Compound	Symmetry	Case	Functional	Remark	Result
Rb2AuI	No. 166	-	BLYP	-	formation energy -1.15 eV per atom
InVO4-III	-	-	DFT (PBEsol)	-	lowest optical phonon at the zone centre (negative if imaginary) 101.8 cm⁻¹; mean electronic relative permittivity 4.165; long-wavelength refractive index (mean over directions) 2.041
Hg2SnPbAs4	I-42m	on the lattice of Hg2SnGeAs4	SevenNet-0 (machine-learned potential)	-	lowest optical phonon at the zone centre (negative if imaginary) 14.79 cm⁻¹
CsRbLi2Br2Cl2	No. 38	-	MS1	doubtful	hole mass (harmonic mean over directions) 2.602 m_e